Q: What does SG4 give for Li2HgSnS3Te (Cm)?
A: The hole mass (harmonic mean over directions) is 0.755 m_e.

Q: What does r2SCAN+SOC give for a (010)-oriented MoYN3 surface (Ama2) (slab thickness = 14.4 Å)?
A: The ionization potential is 4.83 eV.

Q: What does r2SCAN+rVV10 give for In substituting for Zn in Zn2SbNi3O8 (R-3m) (1 in 4) (remark: not the ground state)?
A: The density of states within about 0.4 eV of the Fermi level is 0.185 states/eV per atom, the spin polarisation near the Fermi level is 77.12 %, the net spin moment of the cell is 11 μB and the largest spin moment on one atom is 1.571 μB.

Task: estimate the PBEsol result for a (001)-oriented FeY2C2 surface (C2/m) (slab thickness = 5.6 Å).
Answer: surface energy 1.95 J/m²

Q: What does HSE06 give for the (100) surface of FrCdP (P4/nmm) (20.2 Å film)?
A: The calculated smallest direct gap is 0.732 eV.

Task: estimate the HSE06 result for Sn incorporated on the vanadium sublattice in B-vanadium(V) oxide (on 1 of 12 sublattice sites) (remark: doubtful: it includes the strain energy of another functional's geometry).
Answer: substitution energy 5.41 eV

Task: estimate the HSE06 result for the (100) surface of AgCuAl2Te4 (I-42m) (15.2 Å film).
Answer: mean distance to the nearest neighbour 2.591 Å, distance between the film's outermost nuclei 15.67 Å and shortest distance between two atoms 2.424 Å

Q: What does mBEEF give for a (001)-oriented SnPt8 surface (I4/mmm) (slab thickness = 7.9 Å)?
A: The density of states within about 0.2 eV of the Fermi level is 0.968 states/eV per atom.